Simulation summary

According to r2SCAN meta-GGA, YbPd4Pt (Cmmm) has a mean nearest-neighbour (NN) distance of palladium for a coordination number of 6 of 2.666 Å.